Calculations on Pca2₁ HfO2 with 9.38% Pb on cation sites, compensated by vacancies on 4.69% of O sites (cell relaxed to zero stress, single Hf29Pb3O61 SQS, lowest-energy polarization inversion path found with no imposed uniformity, 32 f.u.) with GGA-PBEsol (remark: not checked against measurements) yield a switching barrier E_b of 50.4 meV per formula unit.

Calculations on polar orthorhombic (Pca21) ZrO2 with Ti on 6.25% of the cation sites ((001) film at -1% biaxial strain, one quasi-random Zr30Ti2O64 cell, lowest unconstrained path found for polarization reversal in 32 formula units) with DFT-LDA (remark: not checked against measurements; the path passes a structure below both polar states) yield a switching barrier E_b of 29.7 meV per formula unit.

With HSE06 on r²SCAN+rVV10 geometries, we obtain for polar orthorhombic (Pca21) HfO2 with La on 3.12% of the cation sites, Gd on 3.12% of the cation sites and compensating vacancies on 1.56% of the O sites (stress-free, one quasi-random Hf30LaGdO63 cell, uniform polarization reversal with oxygen crossing the cation planes, through Pbcm) (remark: not checked against measurements) a switching barrier E_b of 178.5 meV per formula unit.

With HSE06 on r²SCAN+rVV10 geometries, we obtain for Sc/Ta co-substituted Pca2₁ Hf0.5Zr0.5O2 (Sc on 6.25% of cation sites, Ta on 6.25% of cation sites) (stress-free cell, one SQS of composition Hf14Zr14Sc2Ta2O64, uniform +P to -P reversal, polar ↔ spacer layers) (remark: not checked against measurements; may be too low, as this method's own top may lie elsewhere; another path to the same state is lower) a switching barrier E_b of 42.1 meV per formula unit.

Calculations on orthorhombic Pca2_1 Hf0.5Zr0.5O2 with Y and Ga on 3.12% and 3.12% of the cation sites and compensating V_O on 1.56% of the O sites (cell relaxed to zero stress, single Hf15Zr15YGaO63 SQS, lowest-energy polarization inversion path found with no imposed uniformity, 32 f.u.) with r²SCAN+rVV10 (remark: not checked against measurements) yield a switching barrier E_b of 33.5 meV per formula unit.

With r2SCAN meta-GGA, we obtain for polar orthorhombic (Pca21) Hf0.5Zr0.5O2 with Ce on 6.25% of the cation sites ((001) film at 0% biaxial strain, one quasi-random Hf15Zr15Ce2O64 cell, lowest unconstrained path found for polarization reversal in 32 formula units) (remark: not checked against measurements) a switching barrier E_b of 39.8 meV per formula unit.

Calculations on wurtzite AlN with Gd on 16.7% of the cation sites ((0001) film at 0% biaxial strain, one quasi-random Al40Gd8N48 cell, uniform polarization reversal through the layered hexagonal structure) with r2SCAN meta-GGA (remark: not checked against measurements) yield a switching barrier E_b of 430.0 meV per formula unit and a reaction energy of polarization switching, E_final − E_initial, without dopant rearrangement of 7.0 meV per formula unit.

Calculations on polar orthorhombic (Pca21) Hf0.5Zr0.5O2 with Sn on 18.8% of the cation sites (stress-free, one quasi-random Hf13Zr13Sn6O64 cell, uniform polarization reversal with the polar and spacer layers swapping roles) with r2SCAN meta-GGA (remark: not checked against measurements) yield a switching barrier E_b of 9.8 meV per formula unit, a reaction energy of polarization switching, E_final − E_initial, without dopant rearrangement of -5.6 meV per formula unit and a P_sp (half the switching charge along c) of 39.3 μC cm⁻².

With DFT-LDA, we obtain for Pca2₁ ZrO2 with 6.25% Er on cation sites, compensated by vacancies on 1.56% of O sites (stress-free cell, one SQS of composition Zr30Er2O63, uniform +P to -P reversal, polar ↔ spacer layers) (remark: not checked against measurements) a switching barrier E_b of 29.5 meV per formula unit, a reaction energy of polarization switching, E_final − E_initial, without dopant rearrangement of 16.5 meV per formula unit and a P_sp (half the switching charge along c) of 50.2 μC cm⁻².

With HSE06 on r²SCAN+rVV10 geometries, we obtain for wurtzite AlN doped with 50% Ga on the cation sites (cell relaxed to zero stress, single Al24Ga24N48 SQS, lowest-energy polarization inversion path found with no imposed uniformity, 48 f.u.) (remark: not checked against measurements) a switching barrier E_b of 100.8 meV per formula unit.

Calculations on wurtzite AlN doped with 4.17% Dy on the cation sites (zero stress, single Al46Dy2N48 SQS, homogeneous polarization switching via the nonpolar h-BN-like phase) with r²SCAN+rVV10 (remark: not checked against measurements) yield a switching barrier E_b of 228.8 meV per formula unit, a reaction energy of polarization switching, E_final − E_initial, without dopant rearrangement of 0.0 meV per formula unit and a P_sp (half the switching charge along c) of 131.7 μC cm⁻².

Calculations on Pca2₁ ZrO2 with 3.12% Sr on cation sites, compensated by vacancies on 1.56% of O sites ((111) film, +2% biaxial strain, one Zr31SrO63 SQS, lowest-barrier unconstrained switching path found, 32 f.u.) with DFT-LDA (remark: not checked against measurements) yield a switching barrier E_b of 23.8 meV per formula unit.

Calculations on wurtzite AlN doped with 33.3% Er on the cation sites (zero stress, single Al32Er16N48 SQS, homogeneous polarization switching via the nonpolar h-BN-like phase) with r2SCAN meta-GGA (remark: not checked against measurements) yield a switching barrier E_b of 209.9 meV per formula unit, a reaction energy of polarization switching, E_final − E_initial, without dopant rearrangement of 2.0 meV per formula unit and a P_sp (half the switching charge along c) of 107.7 μC cm⁻².

Calculations on wurtzite Al0.67Sc0.33N doped with 16.7% B on the cation sites (Al24Sc16B8N48 SQS (one configuration), (0001) film strained biaxially by 0%, homogeneous +P to -P or reverse switching through the layered hexagonal structure) with r2SCAN meta-GGA (remark: not checked against measurements) yield a switching barrier E_b of 235.4 meV per formula unit and a reaction energy of polarization switching, E_final − E_initial, without dopant rearrangement of 27.9 meV per formula unit.

With r2SCAN meta-GGA, we obtain for Sc/Nb co-substituted Pca2₁ HfO2 (Sc on 6.25% of cation sites, Nb on 6.25% of cation sites) (stress-free, one Hf28Sc2Nb2O64 SQS, homogeneous ferroelectric reversal, oxygen shifting across the cation planes via the Pbcm phase) (remark: not checked against measurements) a switching barrier E_b of 169.5 meV per formula unit, a reaction energy of polarization switching, E_final − E_initial, without dopant rearrangement of 1.3 meV per formula unit and a P_sp (half the switching charge along c) of 69.3 μC cm⁻².

Calculations on Ti-doped polar orthorhombic HfO2 (Pca2₁) with Ti on 12.5% of cation sites (stress-free, one Hf28Ti4O64 SQS, homogeneous ferroelectric reversal, oxygen shifting across the cation planes via the Pbcm phase) with HSE06 on r²SCAN+rVV10 geometries (remark: not checked against measurements) yield a switching barrier E_b of 160.7 meV per formula unit.

Calculations on orthorhombic Pca2_1 Hf0.5Zr0.5O2 with Al and Ce on 6.25% and 3.12% of the cation sites and compensating V_O on 1.56% of the O sites (stress-free cell, one SQS of composition Zr15Hf14Al2CeO63, uniform +P to -P reversal, polar ↔ spacer layers) with DFT-LDA (remark: not checked against measurements) yield a switching barrier E_b of 40.7 meV per formula unit, a reaction energy of polarization switching, E_final − E_initial, without dopant rearrangement of 14.1 meV per formula unit and a P_sp (half the switching charge along c) of 49.2 μC cm⁻².

With r2SCAN meta-GGA, we obtain for wurtzite AlN doped with 8.33% Ga on the cation sites (zero stress, single Al44Ga4N48 SQS, homogeneous polarization switching via the nonpolar h-BN-like phase) (remark: not checked against measurements) a switching barrier E_b of 266.0 meV per formula unit and a reaction energy of polarization switching, E_final − E_initial, without dopant rearrangement of 0.0 meV per formula unit.

With GGA-PBEsol, we obtain for wurtzite Al0.67Sc0.33N with In on 4.17% of the cation sites (stress-free, one quasi-random Al30Sc16In2N48 cell, lowest unconstrained path found for polarization reversal in 48 formula units) (remark: not checked against measurements) a switching barrier E_b of 64.0 meV per formula unit.

With DFT-LDA, we obtain for wurtzite AlN doped with 25% Gd on the cation sites (zero stress, single Al36Gd12N48 SQS, homogeneous polarization switching via the nonpolar h-BN-like phase) (remark: not checked against measurements) a switching barrier E_b of 234.1 meV per formula unit and a reaction energy of polarization switching, E_final − E_initial, without dopant rearrangement of 11.4 meV per formula unit.

With r²SCAN+rVV10, we obtain for wurtzite AlN doped with 8.33% In on the cation sites (Al44In4N48 SQS (one configuration), (0001) film strained biaxially by +2%, homogeneous +P to -P or reverse switching through the layered hexagonal structure) (remark: not checked against measurements) a switching barrier E_b of 326.2 meV per formula unit, a reaction energy of polarization switching, E_final − E_initial, without dopant rearrangement of 0.1 meV per formula unit and a P_sp (half the switching charge along c) of 123.3 μC cm⁻².

With GGA-PBEsol, we obtain for wurtzite Al0.75Sc0.25N doped with 16.7% La on the cation sites ((0001) film, -1% biaxial strain, one Al28Sc12La8N48 SQS, lowest-barrier unconstrained switching path found, 48 f.u.) (remark: not checked against measurements; the path passes a structure below both polar states; the saddle is unconfirmed) a switching barrier E_b of 24.9 meV per formula unit.

Calculations on wurtzite AlN carrying Be on the cation sublattice at 2.08% site occupancy and O on the anion sublattice at 2.08% site occupancy (zero stress, single Al47BeN47O SQS, homogeneous polarization switching via the nonpolar h-BN-like phase) with DFT-LDA (remark: not checked against measurements) yield a switching barrier E_b of 192.9 meV per formula unit, a reaction energy of polarization switching, E_final − E_initial, without dopant rearrangement of 0.0 meV per formula unit and a P_sp (half the switching charge along c) of 135.6 μC cm⁻².

With r2SCAN meta-GGA, we obtain for Pca2₁ ZrO2 with 6.25% Y on cation sites, compensated by vacancies on 1.56% of O sites ((111) film, -1% biaxial strain, Zr30Y2O63 SQS cell, homogeneous polarization switching with polar and spacer layers interchanged) (remark: not checked against measurements) a switching barrier E_b of 33.4 meV per formula unit, a reaction energy of polarization switching, E_final − E_initial, without dopant rearrangement of 17.7 meV per formula unit and a P_sp (half the switching charge along c) of 47.8 μC cm⁻².